Sn2Ni3Ag3 (Pm) by PET-OMat-S (machine-learned potential) -> lowest optical phonon at the zone centre (negative if imaginary) 48.80 cm⁻¹